Relaxed structures from a DFT study of N2H4 adsorbed on Ru(0001) precovered with 1.9 (MeCp) per nm²

They can include metastable forms and reference structures, such as a clean host or a free molecule. Learned potentials proposed many of the starting structures, and made any amorphous part.

A slab (C18H25N2Ru100), relaxed in rev-vdW-DF2 with the first 50 atoms held:
145
Lattice="13.5531 0 0 -6.7765 11.7373 0 0 0 22.5" pbc="T T F"
Ru 0 1.565 6
Ru 2.711 1.565 6
Ru 5.421 1.565 6
Ru 8.132 1.565 6
Ru 10.842 1.565 6
Ru -1.355 3.912 6
Ru 1.355 3.912 6
Ru 4.066 3.912 6
Ru 6.777 3.912 6
Ru 9.487 3.912 6
Ru -2.711 6.26 6
Ru 0 6.26 6
Ru 2.711 6.26 6
Ru 5.421 6.26 6
Ru 8.132 6.26 6
Ru -4.066 8.607 6
Ru -1.355 8.607 6
Ru 1.355 8.607 6
Ru 4.066 8.607 6
Ru 6.776 8.607 6
Ru -5.421 10.955 6
Ru -2.711 10.955 6
Ru 0 10.955 6
Ru 2.711 10.955 6
Ru 5.421 10.955 6
Ru 1.355 0.782 8.138
Ru 4.066 0.782 8.138
Ru 6.777 0.782 8.138
Ru 9.487 0.782 8.138
Ru 12.198 0.782 8.138
Ru 0 3.13 8.138
Ru 2.711 3.13 8.138
Ru 5.421 3.13 8.138
Ru 8.132 3.13 8.138
Ru 10.843 3.13 8.138
Ru -1.355 5.477 8.138
Ru 1.355 5.477 8.138
Ru 4.066 5.477 8.138
Ru 6.777 5.477 8.138
Ru 9.487 5.477 8.138
Ru -2.711 7.825 8.138
Ru 0 7.825 8.138
Ru 2.711 7.825 8.138
Ru 5.421 7.825 8.138
Ru 8.132 7.825 8.138
Ru -4.066 10.172 8.138
Ru -1.355 10.172 8.138
Ru 1.355 10.172 8.138
Ru 4.066 10.172 8.138
Ru 6.777 10.172 8.138
Ru -0.002 1.568 10.277
Ru 2.712 1.562 10.262
Ru 5.419 1.561 10.281
Ru 8.132 1.565 10.282
Ru 10.832 1.554 10.276
Ru -1.358 3.913 10.275
Ru 1.354 3.907 10.278
Ru 4.059 3.906 10.264
Ru 6.783 3.911 10.284
Ru 9.483 3.901 10.253
Ru -2.716 6.259 10.268
Ru -0.007 6.256 10.273
Ru 2.712 6.257 10.278
Ru 5.426 6.261 10.281
Ru 8.136 6.265 10.256
Ru -4.071 8.601 10.284
Ru -1.357 8.61 10.284
Ru 1.354 8.603 10.266
Ru 4.066 8.608 10.275
Ru 6.773 8.614 10.257
Ru -5.42 10.962 10.271
Ru -2.709 10.953 10.278
Ru -0.005 10.957 10.259
Ru 2.717 10.957 10.266
Ru 5.415 10.954 10.267
Ru 6.767 0.812 12.328
Ru 12.206 0.784 12.313
Ru -0.059 3.145 12.334
Ru 5.448 3.119 12.318
Ru 8.135 3.11 12.335
Ru 10.873 3.131 12.322
Ru -1.39 5.444 12.309
Ru 4.06 5.497 12.326
Ru 6.755 5.476 12.346
Ru -2.683 7.85 12.326
Ru 2.774 7.798 12.31
Ru 5.418 7.846 12.326
Ru -4.048 10.147 12.32
Ru -1.367 10.159 12.332
Ru 1.336 10.175 12.334
Ru 6.777 10.178 12.318
Ru 1.348 0.76 12.386
Ru 4.076 0.769 12.438
Ru 2.738 3.136 12.363
Ru 1.349 5.5 12.367
Ru 9.502 5.477 12.403
Ru -0.008 7.798 12.378
Ru 8.133 7.839 12.425
Ru 4.081 10.178 12.434
Ru 9.487 0.795 12.451
C 1.652 2.155 14.428
C 8.261 5.045 14.439
C 1.619 10.397 14.44
C 8.609 0.115 14.495
C 3.218 0.42 14.528
C 1.763 0.704 14.513
C 3.942 1.659 14.536
C 2.969 2.77 14.479
C 6.941 5.688 14.474
N 0.902 5.918 14.489
C 9.303 6.044 14.517
C 7.216 7.138 14.483
N 0.361 7.289 14.496
C 8.637 7.365 14.538
C 2.962 9.795 14.472
C 3.949 10.841 14.549
C 10.015 0.409 14.597
H 0.737 2.674 14.74
H 0.116 5.277 14.685
H 8.395 4.012 14.778
H 3.163 8.777 14.819
H 7.837 0.798 14.862
H 1.091 7.908 14.866
H 6.478 7.855 14.856
H -3.163 11.228 14.944
H 4.942 1.771 14.957
H 3.154 3.714 14.998
H -3.295 5.861 15.011
H -4.462 8.242 15.002
H 0.772 9.969 14.987
H 4.914 10.699 15.037
H 11.567 1.846 15.099
H 4.87 5.593 15.084
H -0.465 7.342 15.108
H -5.964 10.575 15.082
H 5.733 4.036 15.163
H 1.631 5.815 15.21
H 13.352 0.285 15.293
H 9.916 2.444 15.323
C 5.838 5.12 15.33
C 10.554 1.553 15.417
C -5.952 11.639 15.378
H 6.044 5.287 16.406
H -5.649 11.698 16.442
H 10.594 1.266 16.486

A slab (C18H25N2Ru100), relaxed in rev-vdW-DF2 with the first 50 atoms held:
145
Lattice="13.5531 0 0 -6.7765 11.7373 0 0 0 22.5" pbc="T T F"
Ru 0 1.565 6
Ru 2.711 1.565 6
Ru 5.421 1.565 6
Ru 8.132 1.565 6
Ru 10.842 1.565 6
Ru -1.355 3.912 6
Ru 1.355 3.912 6
Ru 4.066 3.912 6
Ru 6.777 3.912 6
Ru 9.487 3.912 6
Ru -2.711 6.26 6
Ru 0 6.26 6
Ru 2.711 6.26 6
Ru 5.421 6.26 6
Ru 8.132 6.26 6
Ru -4.066 8.607 6
Ru -1.355 8.607 6
Ru 1.355 8.607 6
Ru 4.066 8.607 6
Ru 6.776 8.607 6
Ru -5.421 10.955 6
Ru -2.711 10.955 6
Ru 0 10.955 6
Ru 2.711 10.955 6
Ru 5.421 10.955 6
Ru 1.355 0.782 8.138
Ru 4.066 0.782 8.138
Ru 6.777 0.782 8.138
Ru 9.487 0.782 8.138
Ru 12.198 0.782 8.138
Ru 0 3.13 8.138
Ru 2.711 3.13 8.138
Ru 5.421 3.13 8.138
Ru 8.132 3.13 8.138
Ru 10.843 3.13 8.138
Ru -1.355 5.477 8.138
Ru 1.355 5.477 8.138
Ru 4.066 5.477 8.138
Ru 6.777 5.477 8.138
Ru 9.487 5.477 8.138
Ru -2.711 7.825 8.138
Ru 0 7.825 8.138
Ru 2.711 7.825 8.138
Ru 5.421 7.825 8.138
Ru 8.132 7.825 8.138
Ru -4.066 10.172 8.138
Ru -1.355 10.172 8.138
Ru 1.355 10.172 8.138
Ru 4.066 10.172 8.138
Ru 6.777 10.172 8.138
Ru 9.482 3.911 10.245
Ru -2.705 10.96 10.245
Ru 0.004 1.569 10.278
Ru 2.706 1.56 10.269
Ru 5.423 1.572 10.293
Ru 8.134 1.564 10.272
Ru 10.844 1.567 10.278
Ru -1.358 3.919 10.269
Ru 1.352 3.919 10.269
Ru 4.066 3.914 10.274
Ru 6.773 3.916 10.279
Ru -2.701 6.254 10.263
Ru -0.002 6.26 10.282
Ru 2.711 6.261 10.275
Ru 5.412 6.261 10.258
Ru 8.133 6.268 10.27
Ru -4.065 8.608 10.287
Ru -1.349 8.608 10.261
Ru 1.361 8.605 10.29
Ru 4.065 8.599 10.265
Ru 6.779 8.614 10.278
Ru -5.42 10.963 10.271
Ru -0.005 10.954 10.264
Ru 2.704 10.95 10.278
Ru 5.426 10.957 10.275
Ru 9.532 0.778 12.309
Ru 12.177 0.76 12.318
Ru 0.01 3.145 12.312
Ru 5.43 3.123 12.324
Ru 8.12 3.112 12.324
Ru 2.692 3.16 12.318
Ru 1.37 5.479 12.33
Ru 9.508 5.474 12.349
Ru -2.703 7.83 12.314
Ru 0.013 7.831 12.331
Ru 2.675 7.826 12.33
Ru 8.154 7.825 12.323
Ru -1.365 10.119 12.303
Ru 4.072 10.19 12.326
Ru 6.753 10.194 12.327
Ru 4.048 0.791 12.357
Ru 6.807 0.782 12.379
Ru 10.849 3.105 12.407
Ru 6.779 5.47 12.361
Ru 5.405 7.846 12.362
Ru -4.069 10.149 12.408
Ru 1.349 10.175 12.38
Ru 1.329 0.803 12.464
Ru -1.324 5.496 12.453
Ru 4.063 5.474 12.451
C 6.581 6.789 14.4
N 7.017 0.189 14.496
C 3.562 0.627 14.466
C 11.461 3.405 14.501
C 10.071 3.786 14.457
C -1.298 4.654 14.541
C 4.902 5.154 14.547
C 9.967 5.254 14.455
C 6.364 5.359 14.486
C 4.268 6.442 14.526
C 5.303 7.504 14.488
C -4.632 10.446 14.498
N 1.174 10.785 14.49
C -3.257 10.892 14.451
C -5.476 11.662 14.539
C 2.153 1.084 14.56
C -2.202 5.771 14.556
H 7.523 7.265 14.706
H 2.116 11.151 14.703
H 9.261 3.142 14.81
H -2.434 10.265 14.809
H -0.672 11.576 14.812
H 11.811 2.47 14.943
H 2.324 3.235 14.887
H 3.275 6.632 14.939
H -2.54 7.892 14.879
H 4.455 4.265 14.994
H -0.301 4.705 14.984
H 7.067 4.679 14.972
H 9.179 5.742 15.04
H -4.933 9.515 14.982
H -6.473 11.663 14.983
H 4.317 1.157 15.062
H 7.341 0.912 15.154
H -0.872 7.354 15.204
H 4.233 9.253 15.179
H 5.997 9.421 15.216
H 0.901 10.082 15.192
C 1.813 2.346 15.305
H 0.733 2.548 15.277
C -1.929 7.06 15.281
C 5.172 8.711 15.384
H 2.124 2.249 16.365
H -2.196 6.945 16.351
H 5.18 8.411 16.45

A slab (C18H25N2Ru100), relaxed in rev-vdW-DF2 with the first 50 atoms held:
145
Lattice="13.5531 0 0 -6.7765 11.7373 0 0 0 22.5" pbc="T T F"
Ru 0 1.565 6
Ru 2.711 1.565 6
Ru 5.421 1.565 6
Ru 8.132 1.565 6
Ru 10.842 1.565 6
Ru -1.355 3.912 6
Ru 1.355 3.912 6
Ru 4.066 3.912 6
Ru 6.777 3.912 6
Ru 9.487 3.912 6
Ru -2.711 6.26 6
Ru 0 6.26 6
Ru 2.711 6.26 6
Ru 5.421 6.26 6
Ru 8.132 6.26 6
Ru -4.066 8.607 6
Ru -1.355 8.607 6
Ru 1.355 8.607 6
Ru 4.066 8.607 6
Ru 6.776 8.607 6
Ru -5.421 10.955 6
Ru -2.711 10.955 6
Ru 0 10.955 6
Ru 2.711 10.955 6
Ru 5.421 10.955 6
Ru 1.355 0.782 8.138
Ru 4.066 0.782 8.138
Ru 6.777 0.782 8.138
Ru 9.487 0.782 8.138
Ru 12.198 0.782 8.138
Ru 0 3.13 8.138
Ru 2.711 3.13 8.138
Ru 5.421 3.13 8.138
Ru 8.132 3.13 8.138
Ru 10.843 3.13 8.138
Ru -1.355 5.477 8.138
Ru 1.355 5.477 8.138
Ru 4.066 5.477 8.138
Ru 6.777 5.477 8.138
Ru 9.487 5.477 8.138
Ru -2.711 7.825 8.138
Ru 0 7.825 8.138
Ru 2.711 7.825 8.138
Ru 5.421 7.825 8.138
Ru 8.132 7.825 8.138
Ru -4.066 10.172 8.138
Ru -1.355 10.172 8.138
Ru 1.355 10.172 8.138
Ru 4.066 10.172 8.138
Ru 6.777 10.172 8.138
Ru -1.353 8.605 10.24
Ru -0.003 1.565 10.286
Ru 2.704 1.57 10.26
Ru 5.415 1.573 10.287
Ru 8.127 1.575 10.275
Ru 10.838 1.561 10.263
Ru -1.351 3.911 10.282
Ru 1.354 3.914 10.27
Ru 4.063 3.918 10.263
Ru 6.773 3.916 10.261
Ru 9.489 3.914 10.265
Ru -2.709 6.258 10.286
Ru -0.003 6.251 10.263
Ru 2.712 6.258 10.291
Ru 5.423 6.251 10.275
Ru 8.135 6.264 10.272
Ru -4.064 8.613 10.268
Ru 1.36 8.609 10.275
Ru 4.071 8.607 10.267
Ru 6.774 8.612 10.26
Ru 5.416 10.949 10.272
Ru -5.422 10.954 10.281
Ru -2.721 10.953 10.273
Ru -0.006 10.961 10.283
Ru 2.72 10.955 10.261
Ru 1.343 0.781 12.324
Ru 4.043 0.814 12.322
Ru 6.744 0.787 12.315
Ru 12.219 0.785 12.314
Ru 2.713 3.117 12.322
Ru 10.851 3.134 12.325
Ru -1.363 5.46 12.33
Ru 1.351 5.502 12.329
Ru 4.021 5.481 12.333
Ru 9.524 5.463 12.334
Ru 0.016 7.779 12.322
Ru 2.727 7.787 12.329
Ru 5.438 7.833 12.322
Ru 8.105 7.859 12.319
Ru 1.352 10.155 12.337
Ru 6.766 10.168 12.323
Ru 9.523 0.776 12.382
Ru 0.009 3.134 12.399
Ru 5.415 3.131 12.441
Ru 8.136 3.123 12.372
Ru 6.775 5.513 12.366
Ru -2.712 7.807 12.374
Ru -1.38 10.176 12.359
Ru -4.094 10.199 12.465
Ru 4.081 10.161 12.454
C 7.858 4.602 14.42
C -1.796 8.671 14.419
C 1.669 11.541 14.42
C 9.808 0.298 14.501
C 6.183 2.957 14.539
C 7.65 3.165 14.481
C 5.552 4.25 14.51
C 6.585 5.304 14.503
C -3.138 8.125 14.478
C -4.061 9.28 14.54
C 3.092 9.684 14.52
C -1.859 10.131 14.472
C 1.679 10.087 14.458
N 0.022 3.17 14.586
C -3.293 10.494 14.578
C 3.927 10.853 14.592
H 7.573 0.394 14.717
H 8.801 5.071 14.728
H -0.916 8.1 14.732
H -0.37 2.286 14.931
H 1.93 2.726 14.908
H -0.635 3.907 14.874
H 4.551 4.44 14.905
H 3.401 8.709 14.905
H 3.573 0.888 14.996
H 10.062 1.224 15.024
H 5.732 2.088 15.022
H 8.345 2.522 15.024
H 1.599 4.308 14.983
H -3.356 7.177 14.972
H -5.057 9.211 14.981
H 0.899 9.507 14.952
H -1.111 10.702 15.031
H 5.499 7.097 15.052
H 5.854 11.727 15.075
H 7.267 7.239 15.181
H 1.977 0.15 15.267
N 1.262 3.394 15.333
C 6.42 6.553 15.33
H 5.773 9.972 15.298
C 5.196 10.903 15.402
C -3.716 11.713 15.352
H 6.36 6.302 16.407
H -3.463 11.581 16.422
H 4.957 11.053 16.472

A slab (C18H25N2Ru100), relaxed in rev-vdW-DF2 with the first 50 atoms held:
145
Lattice="13.5531 0 0 -6.7765 11.7373 0 0 0 22.5" pbc="T T F"
Ru 0 1.565 6
Ru 2.711 1.565 6
Ru 5.421 1.565 6
Ru 8.132 1.565 6
Ru 10.842 1.565 6
Ru -1.355 3.912 6
Ru 1.355 3.912 6
Ru 4.066 3.912 6
Ru 6.777 3.912 6
Ru 9.487 3.912 6
Ru -2.711 6.26 6
Ru 0 6.26 6
Ru 2.711 6.26 6
Ru 5.421 6.26 6
Ru 8.132 6.26 6
Ru -4.066 8.607 6
Ru -1.355 8.607 6
Ru 1.355 8.607 6
Ru 4.066 8.607 6
Ru 6.776 8.607 6
Ru -5.421 10.955 6
Ru -2.711 10.955 6
Ru 0 10.955 6
Ru 2.711 10.955 6
Ru 5.421 10.955 6
Ru 1.355 0.782 8.138
Ru 4.066 0.782 8.138
Ru 6.777 0.782 8.138
Ru 9.487 0.782 8.138
Ru 12.198 0.782 8.138
Ru 0 3.13 8.138
Ru 2.711 3.13 8.138
Ru 5.421 3.13 8.138
Ru 8.132 3.13 8.138
Ru 10.843 3.13 8.138
Ru -1.355 5.477 8.138
Ru 1.355 5.477 8.138
Ru 4.066 5.477 8.138
Ru 6.777 5.477 8.138
Ru 9.487 5.477 8.138
Ru -2.711 7.825 8.138
Ru 0 7.825 8.138
Ru 2.711 7.825 8.138
Ru 5.421 7.825 8.138
Ru 8.132 7.825 8.138
Ru -4.066 10.172 8.138
Ru -1.355 10.172 8.138
Ru 1.355 10.172 8.138
Ru 4.066 10.172 8.138
Ru 6.777 10.172 8.138
Ru 4.063 3.917 10.247
Ru -2.711 6.262 10.248
Ru 0 1.568 10.264
Ru 2.718 1.569 10.277
Ru 5.417 1.559 10.268
Ru 8.126 1.565 10.262
Ru 10.839 1.563 10.264
Ru -1.347 3.911 10.266
Ru 1.356 3.91 10.301
Ru 6.781 3.91 10.293
Ru 9.493 3.9 10.28
Ru -0.005 6.258 10.265
Ru 2.705 6.263 10.258
Ru 5.424 6.265 10.275
Ru 8.132 6.262 10.271
Ru -4.068 8.601 10.269
Ru -1.358 8.611 10.283
Ru 1.35 8.609 10.275
Ru 4.062 8.613 10.269
Ru 6.782 8.605 10.263
Ru -5.423 10.951 10.275
Ru -2.708 10.954 10.293
Ru -0.003 10.951 10.262
Ru 2.705 10.956 10.281
Ru 5.415 10.963 10.268
Ru 6.788 0.744 12.316
Ru 1.359 0.773 12.319
Ru -0.01 3.146 12.33
Ru 8.121 3.136 12.322
Ru 6.799 5.45 12.322
Ru -1.408 5.493 12.305
Ru 4.056 5.501 12.319
Ru 9.501 5.479 12.32
Ru -2.703 7.803 12.326
Ru 2.737 7.833 12.308
Ru -1.346 10.149 12.333
Ru 4.019 10.149 12.316
Ru -4.038 10.154 12.313
Ru 1.346 10.169 12.335
Ru 9.478 0.774 12.44
Ru 12.195 0.771 12.364
Ru 2.698 3.123 12.383
Ru 5.419 3.125 12.365
Ru 10.845 3.157 12.402
Ru 1.335 5.508 12.375
Ru 0.001 7.823 12.379
Ru 5.419 7.802 12.363
Ru 6.81 10.164 12.373
Ru 4.072 0.747 12.46
Ru 8.153 7.812 12.458
C 11.819 2.299 14.446
C 3.861 3.481 14.422
C 5.772 9.191 14.43
C 10.261 0.545 14.527
C 11.711 0.843 14.468
C 3.283 1.203 14.534
C 9.54 1.788 14.527
C 2.727 2.575 14.478
C 5.103 2.71 14.477
C 10.505 2.912 14.535
N 0.891 5.976 14.5
N 0.441 7.373 14.492
C 7.272 7.394 14.548
C 5.842 7.741 14.48
C 7.116 9.742 14.488
C 4.721 1.282 14.572
C 8.056 8.596 14.591
H 3.817 4.526 14.746
H 0.055 5.397 14.673
H 1.263 7.97 14.682
H 4.88 9.745 14.734
H -0.828 2.819 14.778
H 8.538 1.901 14.948
H 12.434 0.246 15.029
H 6.631 0.312 14.961
H 2.734 0.371 14.982
H 1.789 2.832 14.978
H 5.968 3.089 15.032
H 7.624 6.442 14.952
H 5.075 7.139 14.972
H -3.606 9.576 15.029
H 7.334 10.678 15.011
H 3.086 11.364 14.961
H 9.287 4.61 15.099
H -2.522 4.892 15.23
H 1.585 5.82 15.247
H -0.29 7.535 15.2
H -1.557 11.015 15.23
C 5.588 0.31 15.327
H -3.594 7.818 15.265
C 10.244 4.135 15.376
C -4.215 8.722 15.371
H 5.606 0.584 16.4
H 10.201 3.866 16.45
H -4.444 8.871 16.444
